{"compound": "Mo(110) with a (2×1) array of threefold-coordinated O adatoms at a coverage of 0.5 ML", "system": "bis(ethylcyclopentadienyl)ruthenium adsorbed on a full inhibitor layer of (dimethylamino)trimethylsilane (bound by SiMe3(NMe2) → SiC3H9* + C2H6N*; 1.1 per nm²), less one molecule per cell,, in-plane cell area 1.82 nm², pressure of the gas 10 Pa", "method": "transition-state theory on r2SCAN+rVV10", "remark": "not checked against measurements; with estimated vibrations", "log10(equilibrium coverage) of the molecularly adsorbed species at 250 °C, as a fraction of sites and with reactions neglected": -4.4}
{"compound": "clean tungsten (110) surface", "system": "HfCl4 adsorbed on a full inhibitor layer of (3-aminopropyl)triethoxysilane (bound by APTES → SiC7H18NO2* + C2H5O*; 1.3 per nm²), in-plane cell area 1.48 nm², pressure of the gas 10 Pa", "method": "transition-state theory on rev-vdW-DF2//r2SCAN+rVV10", "remark": "not checked against measurements; the adsorbed precursor has a lower state, perhaps behind a barrier; the reference layer relaxed to a lower form; with estimated vibrations", "log10(equilibrium coverage) of the molecularly adsorbed species at 250 °C, as a fraction of sites and with reactions neglected": -9.1}
{"compound": "clean rhodium (111) surface", "system": "HfCl4 adsorbed on a full inhibitor layer of (dimethylamino)trimethylsilane (bound by SiMe3(NMe2) → SiC5H14N* + ½ H2; 2.0 per nm²), less one molecule per cell,, in-plane cell area 0.99 nm², pressure of the gas 10 Pa", "method": "transition-state theory on optB88-vdW//r2SCAN+rVV10", "remark": "not checked against measurements; its electronic state is in doubt; r2SCAN+rVV10's magnetism here may be an artefact; with estimated vibrations", "log10(equilibrium coverage) of the molecularly adsorbed species at 250 °C, as a fraction of sites and with reactions neglected": 0.0}
{"compound": "W-terminated WC(0001), bare", "system": "bis(ethylcyclopentadienyl)ruthenium adsorbed on a full inhibitor layer of (dimethylamino)trimethylsilane (bound by SiMe3(NMe2) → SiC4H12N* + CH3*; 1.1 per nm²), in-plane cell area 0.88 nm², pressure of the gas 10 Pa", "method": "transition-state theory on optB88-vdW//r2SCAN+rVV10", "remark": "not checked against measurements; crowded by its periodic images; with estimated vibrations", "log10(equilibrium coverage) of the molecularly adsorbed species at 250 °C, as a fraction of sites and with reactions neglected": -3.8}
{"compound": "bare Ru(0001)", "system": "bis(cyclopentadienyl)ruthenium adsorbed on a full inhibitor layer of ethanol (bound by EtOH → C2H5O* + ½ H2; 5.7 per nm²), 1.57 nm² cell, gas at 10 Pa", "method": "transition-state theory on r2SCAN+rVV10", "remark": "not checked against measurements; with estimated vibrations", "log10(equilibrium coverage) of the molecularly adsorbed species at 250 °C, as a fraction of sites and with reactions neglected": -8.0}
{"compound": "distorted cubic TaN(100), bare", "system": "MoCl5 adsorbed on a full inhibitor layer of bis(dimethylamino)dimethylsilane (bound by SiMe2(NMe2)2 → SiC4H12N* + C2H6N*; 1.3 per nm²), in-plane cell area 1.54 nm², pressure of the gas 10 Pa", "method": "transition-state theory on rev-vdW-DF2//r2SCAN+rVV10", "remark": "not checked against measurements; its electronic state is in doubt; the ideal slab's distortion is peculiar to this cell; with estimated vibrations", "log10(equilibrium coverage) of the molecularly adsorbed species at 400 °C, as a fraction of sites and with reactions neglected": 0.0}
{"compound": "amorphous SiO2 with 4.1 OH per nm²", "system": "hydridodimethylaluminium adsorbed on a full inhibitor layer of (dimethylamino)trimethylsilane (bound by SiMe3(NMe2) + H* → SiC3H9* + C2H7N; 2.8 per nm²), less one molecule per cell,, 1.45 nm² cell, gas at 10 Pa", "method": "transition-state theory on optB88-vdW//r2SCAN+rVV10", "remark": "not checked against measurements; one patch of a glass that a learned potential made; the slab has a lower form; with estimated vibrations", "log10(equilibrium coverage) of the molecularly adsorbed species at 250 °C, as a fraction of sites and with reactions neglected": -5.3}
{"compound": "amorphous HfO2 surface with an OH density of 6.7 nm⁻²", "system": "tetrakis(dimethylamido)hafnium adsorbed on a full inhibitor layer of imidazole (bound by imidazole + OH* → C3H3N2* + H2O; 3.3 per nm²), in-plane cell area 1.19 nm², pressure of the gas 10 Pa", "method": "transition-state theory on optB88-vdW//r2SCAN+rVV10", "remark": "not checked against measurements; one patch of a glass that a learned potential made; with estimated vibrations", "log10(equilibrium coverage) of the molecularly adsorbed species at 250 °C, as a fraction of sites and with reactions neglected": -2.3}
{"compound": "clean copper (111) surface", "system": "bis(ethylcyclopentadienyl)ruthenium adsorbed on a full inhibitor layer of 1-hexene (bound by BuCHCH2 → C6H11* + ½ H2; 2.7 per nm²), in-plane cell area 1.48 nm², pressure of the gas 10 Pa", "method": "transition-state theory on rev-vdW-DF2//r2SCAN+rVV10", "remark": "not checked against measurements; with estimated vibrations", "log10(equilibrium coverage) of the molecularly adsorbed species at 250 °C, as a fraction of sites and with reactions neglected": -7.8}
{"compound": "clean cobalt (0001) surface", "system": "trichloro(cyclopentadienyl)hafnium adsorbed, in-plane cell area 0.84 nm², pressure of the gas 10 Pa", "method": "transition-state theory on optB88-vdW//r2SCAN+rVV10", "remark": "not checked against measurements", "log10(equilibrium coverage) of the molecularly adsorbed species at 250 °C, as a fraction of sites and with reactions neglected": 0.0}
{"compound": "hydroxylated (-111) surface of monoclinic ZrO2, with 4.5 bridging OH groups per nm²", "system": "tetrakis(dimethylamido)zirconium adsorbed on a full inhibitor layer of acetylacetone (enol) (bound by Hacac + OH* → C5H7O2* + H2O; 3.0 per nm²), in-plane cell area 1.33 nm², pressure of the gas 10 Pa", "method": "transition-state theory on optB88-vdW//r2SCAN+rVV10", "remark": "not checked against measurements; with estimated vibrations", "log10(equilibrium coverage) of the molecularly adsorbed species at 250 °C, as a fraction of sites and with reactions neglected": -7.7}
{"compound": "clean TiN(100)", "system": "(dimethylamino)dimethyl(3,3,3-trifluoropropyl)silane adsorbed, in-plane cell area 1.16 nm², pressure of the gas 10 Pa", "method": "transition-state theory on optB88-vdW//r2SCAN+rVV10", "remark": "not checked against measurements", "log10(equilibrium coverage) of the molecularly adsorbed species at 250 °C, as a fraction of sites and with reactions neglected": -3.7}
{"compound": "amorphous MoO3 with 4.1 OH per nm² (a model of molybdenum's native oxide), carrying the product of O-H* + Ru(EtCp)(NC4H4) → O-Ru(EtCp)* + pyrrole", "system": "H2 adsorbed, in-plane cell area 1.46 nm², pressure of the gas 10 Pa", "method": "transition-state theory on HSE06-D3(BJ)//r2SCAN+rVV10", "remark": "not checked against measurements; one patch of a glass that a learned potential made; the precursor's own reaction is doubtful", "log10(equilibrium coverage) of the molecularly adsorbed species at 250 °C, as a fraction of sites and with reactions neglected": -7.0}
{"compound": "amorphous Si3N4 with 4.3 NH2 and 4.3 NH per nm²", "system": "HfCl4 adsorbed on a full inhibitor layer of (3-aminopropyl)triethoxysilane (bound by APTES → SiC9H22NO3* + H*; 1.7 per nm²), 1.16 nm² cell, gas at 10 Pa", "method": "transition-state theory on ωB97M-V//r2SCAN+rVV10", "remark": "not checked against measurements; one patch of a glass that a learned potential made; the reference layer relaxed to a lower form; the slab has a lower form; with estimated vibrations", "log10(equilibrium coverage) of the molecularly adsorbed species at 250 °C, as a fraction of sites and with reactions neglected": 0.0}
{"compound": "Si0.5Ge0.5(100) with OH on each dimer's Si and H on its Ge, on alternate sides of the row", "system": "MoCl5 adsorbed on a full inhibitor layer of (dimethylamino)trimethylsilane (bound by SiMe3(NMe2) + H* → SiC3H9* + C2H7N; 3.3 per nm²), in-plane cell area 1.22 nm², pressure of the gas 10 Pa", "method": "transition-state theory on HSE06-D3(BJ)//r2SCAN+rVV10", "remark": "not checked against measurements; its electronic state is in doubt; one random arrangement of the alloy; with estimated vibrations", "log10(equilibrium coverage) of the molecularly adsorbed species at 400 °C, as a fraction of sites and with reactions neglected": -8.4}
{"compound": "W native oxide, modeled as a-WO3 with 4.1 OH/nm²", "system": "bis(ethylbenzene)molybdenum adsorbed, in-plane cell area 1.46 nm², pressure of the gas 10 Pa", "method": "transition-state theory on HSE06-D3(BJ)//r2SCAN+rVV10", "remark": "not checked against measurements; an electron probably moves on adsorption; its electronic state is in doubt; one patch of a glass that a learned potential made; the adsorbed molecule is an ion", "log10(equilibrium coverage) of the molecularly adsorbed species at 250 °C, as a fraction of sites and with reactions neglected": -1.0}
{"compound": "bare amorphous Al2O3", "system": "tetrakis(tert-butoxo)hafnium adsorbed, 1.11 nm² cell, gas at 10 Pa", "method": "transition-state theory on HSE06-D3(BJ)//r2SCAN+rVV10", "remark": "not checked against measurements; crowded by its periodic images; one patch of a glass that a learned potential made", "log10(equilibrium coverage) of the molecularly adsorbed species at 250 °C, as a fraction of sites and with reactions neglected": 0.0}
{"compound": "hydroxylated rutile SnO2(110), with 4.7 terminal OH and 4.7 bridging OH per nm²", "system": "tricarbonyl(trimethylenemethane)ruthenium adsorbed on a full inhibitor layer of (dimethylamino)trimethylsilane (bound by SiMe3(NMe2) + H* → SiC3H9* + C2H7N; 2.3 per nm²), less one molecule per cell,, in-plane cell area 1.29 nm², pressure of the gas 10 Pa", "method": "transition-state theory on rev-vdW-DF2//r2SCAN+rVV10", "remark": "not checked against measurements; sensitive to the slab's thickness; with estimated vibrations", "log10(equilibrium coverage) of the molecularly adsorbed species at 250 °C, as a fraction of sites and with reactions neglected": -8.8}
{"compound": "a-Si2N2O (NH2: 1.7 nm⁻², OH: 3.4 nm⁻², NH: 3.4 nm⁻²)", "system": "tetrakis(dimethylamido)hafnium adsorbed on a full inhibitor layer of (dimethylamino)trimethylsilane (bound by SiMe3(NMe2) + H* → SiC3H9* + C2H7N; 2.5 per nm²), less one molecule per cell,, in-plane cell area 1.18 nm², pressure of the gas 10 Pa", "method": "transition-state theory on rev-vdW-DF2//r2SCAN+rVV10", "remark": "not checked against measurements; one patch of a glass that a learned potential made; the slab has a lower form; with estimated vibrations", "log10(equilibrium coverage) of the molecularly adsorbed species at 250 °C, as a fraction of sites and with reactions neglected": -8.9}